Simulation summary

crystal & symmetry & case & method & remark & result \\
\hline
phosphorus-doped 2H-WS₂ (P63/mmc) at a doping concentration of 2.3×10²¹ cm⁻³ (6.25% of S sites) & - & layered bulk, neutral dopants in a periodic supercell, undoped r2SCAN+rVV10 lattice parameters, without SOC & HSE06 on r2SCAN+rVV10 geometries & this method missed its lab check & theoretical bandgap shift of the undoped host with the same number of holes and a uniform compensating background -0.065 eV; optical effective mass of the undoped host with the same number of holes in a jellium background 0.759 m_e; unscreened plasma energy of the undoped host at the same hole concentration with a jellium background 2.04 eV \\
polar orthorhombic Hf₀.₂₅Zr₀.₇₅O₂ (S.G. 29, Pca21), 3.12% O site vacancies, uncompensated & - & 0 GPa, Zr₂₄Hf₈O₆₂ quasirandom supercell, single configuration & r2SCAN+rVV10 & not checked against measurements & mean static relative permittivity at constant strain 24.0; mean electronic dielectric constant 5.41; static dielectric tensor component ε11 at fixed strain, with 1 along the long axis a 21.1; b-axis static k value at fixed strain 25.7; polar-axis (c) static dielectric constant, strain-clamped 25.2 \\
tellurium-doped tetragonal-phase HfO₂ (P42/nmc), doping level 3.12% of cation sites & - & 0 GPa, Hf₃₁TeO₆₄ quasirandom supercell, single configuration & PBEsol & not checked against measurements; the tetragonal cell is distorted, and is tetragonal only on average; the cell is held, and may deform if free & mean electronic dielectric constant 5.24 \\
substitutional P atom in the top layer of Ir(111) & - & - & RPBE on rescaled rev-vdW-DF2 geometries & the same calculation in rev-vdW-DF2 missed its lab check on pure metals & ΔE_sub (P from PH₃(g) − 3/2 H₂(g), Ir to Ir(s)) -0.02 eV; ΔE_seg (this site minus the equivalent site at 4.4 Å depth) -1.47 eV \\
ferroelectric orthorhombic HfO₂ & - & Si(Hf)–Si(Hf) complex, ground-state configuration in each charge state & r2SCAN & not checked against measurements & relaxation volume ΔV_rel of the 0 charge state -8.4 Å^3; rate of change of formation energy with (001) in-plane biaxial tensile strain at charge 0 -22 meV/%; ∂E_form/∂ε for [100] uniaxial loading with free lateral relaxation, tensile strain positive, charge 0 -124 meV/% \\
the reaction CH2CH* + O* → C2H2* + OH* on Cu(111) & - & - & r2SCAN+rVV10//rev-vdW-DF2 & not checked against measurements & ΔE_rxn (species adsorbed separately) -0.66 eV \\
TaAs & I41md & free-standing 0.52 nm thick (100) film, 3 atomic layers & PBEsol on rescaled r2SCAN geometries & this method missed its lab check on elements' work functions & work function Φ 4.71 eV \\
bare Ru(0001) & - & reaction Ru(EtCp)2 → C14H17Ru* + H* (by C-H scission; Ru(EtCp)2 = bis(ethylcyclopentadienyl)ruthenium) at a full inhibitor layer of pentanenitrile (bound by BuCN → C5H8N* + ½ H2; 2.5 per nm²), less one molecule per cell,, 1.57 nm² cell & r2SCAN+rVV10 & not checked against measurements & transition-state level, with the zero of energy at the separated reactants -0.06 eV; transition-state energy relative to the adsorbed state 0.86 eV; transition-state energy difference between the inhibited and uninhibited surfaces (inhibited − uninhibited, each at its best site) 2.23 eV; E(adsorbed products) − E(separated reactants) -1.01 eV \\